InPO4 (indium phosphate) (P3_121, trigonal), with the lattice vectors of InAsO4; HSE06@PBE; calculated bandgap energy 5.0 eV [experiment: unstrained InPO4 (orthorhombic, Cmcm): band gap 4.5 eV]
CuGeO2 (Cmc2_1, orthorhombic); PBE; density of electronic states g(E) within roughly 0.2 eV on either side of the Fermi level 0.318 states/eV per atom